Computed values

[r2SCAN on r2SCAN+rVV10 geometries] Mo(110), with half a layer of O in threefold hollows (2×1), surface Mo atom (bonded to 2 O, H and 10 Mo; 1.1 Å below the adsorbate-free surface's top heavy atom) beside the adsorbed product of the step NH3 → NH2* + H* (NH3 dissociates at a bond to H), coverage 0.89 per nm² (remark: the product may have lower forms): initial-state Bader charge of Mo (no core hole) = 0.73 e, Bader charge on core-ionised Mo, counting the hole's positive charge = 0.26 e